DFT-r2SCAN predicts that C on Si's site next to vanadium (V, which isn't a vacancy) on Si's site in 4H-SiC (P63mc) (4H polytype, charge +1, Cs symmetry, local vibrational mode: the 6th highest of 6 found about its light atoms, mainly a stretch of C-C, in a phonon gap) (remark: its lab check passed, but had no case like this; the defect has a further local mode, which wasn't calculated) has a harmonic isotopic shift Δν relative to ¹²C on ¹³C labeling of the defect's C atom of -6.6 1/cm and a ¹²C→¹³C isotope shift of the harmonic frequency for one C atom 1.67 Å from the defect's C of -9.2 1/cm. DFT-r2SCAN predicts that the B–N complex (B_Ga–N_i) in gallium nitride (GaN) (charge +3, Cs symmetry, local vibrational mode: the 5th highest of 13, mostly of atoms other than the defect's N and B) has a harmonic ¹⁴N → ¹⁵N isotope shift for the defect N atom of -1.8 1/cm. DFT-r2SCAN predicts that the Zr–H complex (Zr_Hf–H_i) in ferroelectric orthorhombic hafnium oxide (charge -1, C1 symmetry, local vibrational mode: the 3rd highest of 3) has a H→D isotope shift of the defect's harmonic vibrational frequency of -267.9 1/cm and a H/D wavenumber ratio in the harmonic approximation on deuteration of the defect of 1.318. DFT-r2SCAN predicts that the C–C complex (C_O–C_O) in alpha-alumina (R-3c, no. 167) (charge 0, C1 symmetry, local vibrational mode: the only one, mainly a stretch of C-C) (remark: its lab check passed, but had no case like this) has a harmonic isotopic shift Δν of the doubly labelled ¹³C₂ defect relative to the ¹²C₂ defect of -45.8 1/cm.